DFT results

1. hydroxylated m-HfO2(001) at a bridging OH coverage of 7.6 nm⁻², F atom (bonded to Xe, and to Hf of the surface) of intact adsorbed XeF2, areal coverage of 0.95 per square nanometer: PBEsol ΔSCF on r2SCAN+rVV10 geometries (remark: its lab check passed, but had no case like this; at best metastable, as a reacted form is lower; less sure, as electrons probably drifted into a level that the hole pulls down) EB(F 1s) (adsorbate-free surface E_vac = 0, calibrated to one experimental line) 690.58 eV